First-principles data

At the r²SCAN level, P21/c ZrO₂ co-doped with 6.25% Y and 3.12% Ti on the cation sublattice, charge-compensated by vacancies on 1.56% of O sites (fully relaxed, single Zr₂₉Y₂TiO₆₃ SQS) (remark: not checked against measurements) shows a mean optical permittivity of 4.79.
According to r2SCAN with HSE06 band edges + a polaron self-interaction correction, F incorporated on the O sublattice (FO) in polar orthorhombic HfO₂ in Pca2₁ (4a site, nearest neighbours 3 Hf + 1 O, d_avg = 2.21 Å) (remark: a charge may not be stable; this method missed its lab check on levels) has a zero phonon line (hole capture at charge 0) of 5.41 eV, a relaxation energy (hole capture at charge 0) of 1.03 eV, a mean phonon energy (hole capture at charge 0) of 60 meV, a lower bound on the Huang Rhys factor (hole capture at charge 0) of 17.2, a classical barrier to nonradiative capture (hole capture at charge 0) of 4.63 eV and an emission width at 300 K (hole capture at charge 0) of 0.65 eV.
According to optB88-vdW//rev-vdW-DF2, the reaction SiH4* → SiH3* + H* on Si-terminated C54-TiSi2(111) precovered with 17.6 Ti per nm² (1.36 nm² cell) (remark: not checked against measurements; an adsorbed state may be short-lived; it may split as it lands; the program warned about an electronic state) has a reaction energy (each species adsorbed separately) of -2.43 eV.
According to rev-vdW-DF2, an ordered monolayer of the thiol C12H26S (R-SH → RS* + ½ H2, R = dodecyl) on uncoated TiN(100) substrate (remark: not checked against measurements; a small difference, which magnifies errors) has a reaction energy per added molecule (on going from 3.20 to 3.74 per nm², negative if favourable) of -1.8 eV and a reaction energy per added molecule (on going from 3.74 to 4.48 per nm², negative if favourable) of -2.6 eV.
At the PBEsol ΔSCF on r2SCAN+rVV10 geometries level, a surface Mg atom (bonded to 5 O, and to O of the adsorbate; 1.1 Å below the adsorbate-free surface's top heavy atom; one of 3 alike) beside the adsorbed product of the step OH* + CF3COOH → O2CCF3* + H2O on hydroxylated MgO(111) surface with 13.1 bridging OH groups per nm² (coverage = 1.09/nm2) (remark: its lab check passed, but had no case like this; the product may have lower forms) shows a core-level Mg 2p3/2 binding-energy shift (relative to the substrate's own line) of 0.40 eV.
According to transition-state theory on optB88-vdW//r2SCAN+rVV10, the reaction Ru(tmm)(CO)3 → Ru(tmm)(CO)2* + CO* (Ru(tmm)(CO)3 = tricarbonyl(trimethylenemethane)ruthenium) at a full inhibitor layer of 3-hexyne (bound by hexyne → C6H9* + ½ H2; 3.2 per nm²), less one molecule per cell, on clean (0001) facet of Ru (in-plane cell area 1.57 nm², pressure of the gas 10 Pa) (remark: not checked against measurements; from a constrained structure, not a true saddle; the inhibitors move aside, over an unknown barrier; the top may be a constrained point on the way into the layer; with estimated vibrations) has a log10 of the net rate per site in s⁻¹, ignoring competing reactions (150 °C) of -11.9, a log10 of the net rate per site in s⁻¹, ignoring competing reactions (250 °C) of -9.8 and a log10 of the net rate per site in s⁻¹, ignoring competing reactions (350 °C) of -8.3.
According to HSE, N on O's site in a stack of amorphous HfO2 and amorphous SiO2 between TiN(001) electrodes with 1.7 more O per nm² (10.5 Å from the electrode's outer plane at interface 1 (with the amorphous HfO2) and 1.7 Å from the boundary between the oxides, in the amorphous HfO2, at a site bonded to 3 Hf, 8.6×10¹³ per cm²) (remark: one site in one model; the charge is unsure) has a charge state at the electrode's Fermi level of -1 e.
According to RPA on r2SCAN's orbitals, interstitial Na in amorphous Zn₂SiO₄ (charge state +1, averaged over cells) (remark: not checked against measurements; a learned potential made the glass; may be too low, as a lower state was found; from 1 of 2 cells) has a change from r2SCAN in the barrier to migrate 10 Å from its lowest site of 0.02 eV.